First-principles data

Within SevenNet-l3i5 (machine-learned potential), HfTi4N5 in R-3m is found to have a frequency of the lowest Γ-point optical mode (negative values denote imaginary frequencies) of 96.27 cm^-1.
Within PBE, SnTiSi$_2$O$_8$ in Pmmm is found to have a frequency of the lowest Γ-point optical mode (negative values denote imaginary frequencies) of -140.2 cm^-1.
Within PBE, cubic Ag$_2$O is found to have a frequency of the lowest Γ-point optical mode (negative values denote imaginary frequencies) of 38.71 cm^-1.
Within LDA, zinc-blende CdO (-1.5% biaxial strain parallel to (001)) is found to have a frequency of the lowest Γ-point optical mode (negative values denote imaginary frequencies) of 348.6 cm^-1.
Within GFN1-xTB (tight binding), SnSi7 in P-43m (+0.5% biaxial strain in the (001) plane) is found to have a frequency of the lowest Γ-point optical mode (negative values denote imaginary frequencies) of 72.05 cm^-1.
Within PBEsol, Al$_2$GaAsSb$_2$ in Imm2 (under 3 GPa pressure) is found to have a frequency of the lowest Γ-point optical mode (negative values denote imaginary frequencies) of 54.34 cm^-1.
AlScYN$_3$ in Imm2 was studied in MACE-MPA-0 (machine-learned potential), where its frequency of the lowest Γ-point optical mode (negative values denote imaginary frequencies) equals -262.3 cm^-1.
Within LDA, Ni2SiAl in P4/mmm is found to have a frequency of the lowest Γ-point optical mode (negative values denote imaginary frequencies) of 127.1 cm^-1.